## Na2YLiI5Br (P1)
revM06 results
calculated smallest direct gap: 6.296 eV

## Cu2CdSiS2Se2 (Fmm2), at 1 GPa
HSE06 results
longest distance from Cd to its first shell of neighbours: 2.622 Å
change in volume: -1.431 %